We ran r2SCAN meta-GGA on AgPd3S4 in Pm-3n (remark: the magnetic order is undecided) and found that its largest atomic moment is 0.05 μB, its magnetisation is 0.03 T, its size of the spin polarisation at Fermi level is 21 % and its lead of parallel spins over the best other order is 2 meV per magnetic atom.